| Crystal | System | Method | Remark | Harmonic vibrational wavenumber ν̃ [cm⁻¹] |
|---|---|---|---|---|
| hydroxylated α-Al2O3(0001), with 15.3 bridging OH per nm² | band of the bend of OH bonded to Hf (one mode per cell) at the reacting site after the step O-H* + O-Hf(OH)3* → (O)2Hf(OH)2* + H2O (earlier: HfCl4 binds at O-H and loses Cl as HCl, then H2O replaces the grafted group's Cl with OH, releasing HCl (three times)), 1.4 nm² cell | rev-vdW-DF2 | such values missed their lab check in r2SCAN+rVV10; the product may have lower forms | 454 |
| clean Ru(0001) | band of the skeletal bend at W bonded to five F and three Ru (mixed with the Ru-F stretch of F bonded to Ru and W; the lower in wavenumber of 2 such; one mode per cell) at the reacting site before the step WF5* → WF4* + F* (earlier: WF6 dissociates at its bond to F), 1.0 nm² per periodic cell | PBEsol | such values missed their lab check in r2SCAN+rVV10 | 319 |